Simulation summary

Task: estimate the r²SCAN shifted to the HSE06 gap result for In4Bi2S9 (P-3c1).
Answer: calculated onset–gap separation (E_onset − E_gap) 0.31 eV, direct absorption edge (α = 10 μm⁻¹) 2.66 eV, α at 589 nm (direct transitions only) 0.00 per μm and maximum theoretical PV efficiency for a 0.5-micrometer-thick absorber (direct absorption only) 14.7 %

Q: What does r²SCAN+U shifted to the HSE06 gap give for TiOF (P41212)?
A: The calculated onset–gap separation (E_onset − E_gap) is 0.22 eV, the direct absorption edge (α = 10 μm⁻¹) is 4.45 eV, the α at 589 nm (direct transitions only) is 0.00 per μm and the maximum theoretical PV efficiency for a 0.5-micrometer-thick absorber (direct absorption only) is 6.7 %.

Task: estimate the r²SCAN shifted to the HSE06 gap result for Cu8GeS6 (Pmn21).
Answer: calculated onset–gap separation (E_onset − E_gap) 0.23 eV, direct absorption edge (α = 10 μm⁻¹) 2.64 eV, α at 589 nm (direct transitions only) 1.2 per μm and maximum theoretical PV efficiency for a 0.5-micrometer-thick absorber (direct absorption only) 19.4 %

Task: estimate the r²SCAN+rVV10 shifted to the HSE06 gap result for ScCsP2Se7 (C2).
Answer: calculated onset–gap separation (E_onset − E_gap) 0.25 eV, direct absorption edge (α = 10 μm⁻¹) 2.78 eV, α at 589 nm (direct transitions only) 0.00 per μm and maximum theoretical PV efficiency for a 0.5-micrometer-thick absorber (direct absorption only) 13.6 %

Task: estimate the r²SCAN shifted to the HSE06 gap result for Ga2AuCuSe4 (I-4).
Answer: calculated onset–gap separation (E_onset − E_gap) 0.06 eV, direct absorption edge (α = 10 μm⁻¹) 2.20 eV, α at 589 nm (direct transitions only) 8.9 per μm and maximum theoretical PV efficiency for a 0.5-micrometer-thick absorber (direct absorption only) 26.7 %

Q: What does r²SCAN shifted to the HSE06 gap give for K3CuGe4 (Pmmn)?
A: The calculated onset–gap separation (E_onset − E_gap) is 0.39 eV, the direct absorption edge (α = 10 μm⁻¹) is 1.81 eV and the maximum theoretical PV efficiency for a 0.5-micrometer-thick absorber (direct absorption only) is 20.7 %.

Task: estimate the r²SCAN+rVV10 shifted to the HSE06 gap result for Na4DySc3Te8 (R-3m) (remark: 4f levels left out).
Answer: calculated onset–gap separation (E_onset − E_gap) 0.63 eV, direct absorption edge (α = 10 μm⁻¹) 2.26 eV, α at 589 nm (direct transitions only) 0.66 per μm and maximum theoretical PV efficiency for a 0.5-micrometer-thick absorber (direct absorption only) 15.1 %

Task: estimate the r²SCAN+rVV10 shifted to the HSE06 gap result for MgAgTlSe2 (Cmme).
Answer: calculated onset–gap separation (E_onset − E_gap) 0.27 eV, direct absorption edge (α = 10 μm⁻¹) 3.01 eV, α at 589 nm (direct transitions only) 0.99 per μm and maximum theoretical PV efficiency for a 0.5-micrometer-thick absorber (direct absorption only) 17.1 %